Task: estimate the MACE-MPA-0 (machine-learned potential) result for LaIBr (P-3m1) (P-3m1 ordered phase, 25% dissimilar pairs) (remark: doubtful: it includes the strain energy of another functional's geometry).
Answer: total energy with respect to the P-6m2-ordered phase -7.108 meV per atom